First-principles data

Crystal  Symmetry  Method  m_e* [m₀]
C8H8O3  No. 9  r2SCAN+rVV10  4.60
Ba3In2WO9  Immm  r2SCAN  2.70
Ba2Ac2S5  No. 64  r2SCAN+rVV10  0.87
CaLaCuTe3  No. 63  r2SCAN+rVV10  0.69